Within r2SCAN meta-GGA, CsYCr2O6 (P4/mmm) is found to have a net magnetic moment μ of 0.4 μB per atom. Within PBE+U, C4Cd3FeO12 (P-1, No. 2) is found to have a net magnetic moment μ of 0.2 μB per atom. Within LDA (VWN), hexagonal FeGeNi (under biaxial strain of +1.6% in the (11-20) plane) is found to have a net magnetic moment μ of 0.7 μB per atom. spinel cobalt gallate (under uniaxial strain of +1% in the [110] direction) was studied in DFT (PBE), where its net magnetic moment μ equals 0.0 μB per atom. praseodymium nitride (Fm-3m, No. 225) (+1% biaxial strain in (001), no Poisson relaxation) was studied in DFT (PBEsol), where its net magnetic moment μ equals 0.9 μB per atom. Within revTPSS, MnFePtNi (P4mm) is found to have a net magnetic moment μ of 1.9 μB per atom. Fe2NiPt (Cmmm, No. 65) (-3% strain along [001], no Poisson relaxation) was studied in DFT-LDA, where its net magnetic moment μ equals 1.5 μB per atom. Within DFT-LDA, FeMo2 (P-3m1, No. 164) (P-3m1 site ordering, fraction of unlike pairs = 67%) is found to have a net magnetic moment μ of 0.6 μB per atom.